Within r²SCAN+U+rVV10, EuMoO4 (I41/a) is found to have a crystal density of 6.42 g/cm^3, an energy relative to competing phases of -52 meV/atom and a DOS at E_F of 0.58 per eV per atom.